First-principles data

rock-salt InP [Fm-3m] | r²SCAN | theoretical density 5.833 g/cm3 | nearest-neighbor distance averaged over all atoms 2.748 Å | lattice parameter a 5.496 Å | average P-site bond length (6 nearest neighbors) 2.748 Å [measured: InP (cubic, F-43m): density = 4.79 g/cm³]
chromium iron thallium selenide (CrFe3Tl2Se4) [P-4m2] | rev-vdW-DF2 | theoretical density 7.942 g/cm3 | nearest-neighbor distance averaged over all atoms 2.551 Å | lattice parameter a 3.759 Å | unit cell dimension c 13.97 Å | average Fe-site bond length (4 nearest neighbors) 2.335 Å
SbAlPAs [Pmm2] | PBEsol | theoretical density 4.986 g/cm3 | nearest-neighbor distance averaged over all atoms 2.553 Å | lattice parameter a 3.909 Å | lattice parameter b 5.283 Å | unit cell dimension c 4.106 Å | average Sb-site bond length (4 nearest neighbors) 2.662 Å
lead niobium oxide (PbNbO3) [Pm-3m] | r²SCAN | theoretical density 8.646 g/cm3 | nearest-neighbor distance averaged over all atoms 2.197 Å | lattice parameter a 4.059 Å | average Nb-site bond length (6 nearest neighbors) 2.029 Å